DFT results

| compound | symmetry | case | functional | result |
|---|---|---|---|---|
| rhombohedral ThTaN₃ | R3̄c | compare: elements | DFT-PBE | volume per atom (PBE) 13.23 A^3/atom; PBE formation energy -1.415 eV atom⁻¹ |
| orthorhombic NaNb₄O₁₀ | Cmmm | - | DFT (r2SCAN) | volumetric mass density 4.70 g cm⁻³; cohesive energy (E_coh) 6.46 eV atom⁻¹; N(EF) 0.17 per eV per atom |
| hexagonal Ba₂Sr₂Nb₂O₉ | P6₃/m | - | r2SCANh | net magnetization 0.00 μB/atom |
| orthorhombic potassium oxalate | Pbam | - | r2SCAN+rVV10 | volumetric mass density 2.50 g cm⁻³; cohesive energy (E_coh) 5.30 eV atom⁻¹ |
| orthorhombic Ca₂PN₃ | Cmce | - | HSE06, on the structure from r2SCAN | high-frequency dielectric constant (HSE06) 4.51 |
| triclinic Ca₃Co₅O₁₀ | P1 | - | r2SCAN+U | volume per atom 10.7 A^3/atom |
| triclinic Cr₅F₁₂ | P1̄ | - | r2SCAN+U | maximum local magnetic moment 3.05 Bohr magnetons; μ0M 0.18 T; FM stabilisation energy against the most favourable competing order -16.5 meV per magnetic atom |
| MgFe2As2 | P2/c | - | DFT (r2SCAN) | maximum local magnetic moment 3.05 Bohr magnetons; μ0M 0.00 T; magnitude of the spin polarisation P at the Fermi energy 0.0 %; FM stabilisation energy against the most favourable competing order -81.7 meV per magnetic atom |
| cubic PtBeSi | F4̄3m | - | DFT (r2SCAN) | volume per atom 14.3 A^3/atom |
| tetragonal Mn₂Co₂Ga₃ | I4/mmm | - | DFT (r2SCAN) | formation energy from the elements -0.16 eV atom⁻¹ |
| monoclinic SrCaRe₂O₆ | P2₁/m | - | DFT (r2SCAN) | maximum local magnetic moment 1.20 Bohr magnetons; μ0M 0.00 T |
| cubic EuScReH₆ | F4̄3m | - | DFT (r2SCAN) | volume per atom 9.9 A^3/atom |
| tetragonal SnNF | P4/nmm | - | DFT (r2SCAN) | volumetric mass density 6.34 g cm⁻³ |
| orthorhombic LaInTe₂ | Pmmn | - | hybrid DFT (HSE06) | formation energy from the elements -1.28 eV atom⁻¹ |
| trigonal Na₂GeTeO₆ | P3̄1c | - | hybrid DFT (HSE06) | calculated smallest valence-to-conduction band separation at the same k-point 5.04 eV; volumetric mass density 4.73 g cm⁻³; energy above the lowest-energy combination of other phases -49 meV per atom |
| tetragonal Fr₂Rb₂Al₅F₁₉ | P4mm | - | DFT (r2SCAN) | formation energy from the elements -3.62 eV atom⁻¹ |